Calculated properties

Task: estimate the r²SCAN+D3(BJ)-ATM result for a neutral vacancy on the Al sublattice (V_Al) in orthorhombic AlGa2ScN4 in #65 (32-atom supercell).
Answer: theoretical widest band gap in the vicinity of the Fermi level 0.757 eV and theoretical ε(lowest unoccupied) − ε(highest occupied) 0.000 eV

Task: estimate the r²SCAN0 result for a Cr substitutional on Si (Cr_Si) in SrSi2-type BaSi2 (1 in every 16 substituted).
Answer: maximum spin magnetic moment on a single atom 4.016 μB

Task: estimate the PBEsol result for rhombohedral Al3GaBAs5 in #160.
Answer: C33 167.8 GPa, C44 38.57 GPa, Poisson's ratio (Hill) 0.265, calculated Vickers hardness (empirical relation) 6.506 GPa, longitudinal sound velocity vl (polycrystalline) 5.634 km s⁻¹ and aggregate shear-wave velocity VS 3.185 km s⁻¹

Q: What does r2SCAN give for a Zn substitutional on Mg (Zn_Mg) (site 1 of 2) in triclinic HgMgS2 in #1 (1 in every 8 substituted)?
A: The substitution energy E_sub is 1.39 eV.

Q: What does BEEF-vdW give for monoclinic AuCu3Co3Sc2 in #8?
A: The N(E) within ~0.4 eV of EF is 0.688 states/eV per atom, the spin polarization around the Fermi energy is -28.07 % and the maximum spin magnetic moment on a single atom is 1.303 μB.

Q: What does PBEsol+DMFT give for tetragonal NiPd2Sc in #123?
A: The largest persistent d-electron local moment in the paramagnet is 0.298 μB and the largest instantaneous d-shell moment m_inst is 0.981 μB.

Task: estimate the SevenNet-l3i5 (machine-learned potential) result for the (10-10) hexagonal SnPt2Y surface in #194 (11.7 Å thick).
Answer: specific surface energy 1.28 J m⁻²

Q: What does PBEsol give for orthorhombic Ag2CaGeS4 in #23?
A: The Voigt–Reuss–Hill shear modulus is 12.23 GPa, the isotropic Young's modulus in the Voigt–Reuss–Hill (VRH) scheme is 33.87 GPa, the Poisson's ratio (Hill) is 0.384, the longitudinal sound velocity vl (polycrystalline) is 3.792 km s⁻¹, the aggregate shear-wave velocity VS is 1.645 km s⁻¹ and the Debye temperature from elastic constants is 200.6 K.

Task: estimate the HSE06 result for the (10-10) hexagonal Ga3RhY2 surface in #194 (4.7 Å thick).
Answer: N(E) within ~0.2 eV of EF 0.614 states/eV per atom

Task: estimate the HISS result for rhombohedral CrInO3 in #148.
Answer: theoretical E_gap 4.76 eV

Q: What does HSE12 give for the (100) monoclinic Al6AsSb5 surface in #5 (6.4 Å thick)?
A: The theoretical Eg^dir is 0.875 eV.

Task: estimate the HSE06 result for Cl substituting for Br in RbMgSbBr6 in P312 (2.78% Cl).
Answer: theoretical widest band gap in the vicinity of the Fermi level 3.789 eV and theoretical ε(lowest unoccupied) − ε(highest occupied) 3.789 eV

Q: What does HSE06 give for a Cd substitutional on Al (Cd_Al) in tetragonal Al2Co in #123 (1 in every 16 substituted)?
A: The N(E) within ~0.4 eV of EF is 0.274 states/eV per atom.

Q: What does HSE06 give for a S substitutional on O (S_O) in cubic SnYBa2O6 in #225 (1 in every 18 substituted)?
A: The substitution energy E_sub is -0.99 eV.

Q: What does HSE06 give for MnPd2In in Fm-3m?
A: The theoretical E_gap is 0.00 eV.

Task: estimate the r2SCAN result for an O substitutional on N (O_N) in tetragonal BiRhBa2N in #123 (1 in every 6 substituted).
Answer: N(E) within ~0.4 eV of EF 0.396 states/eV per atom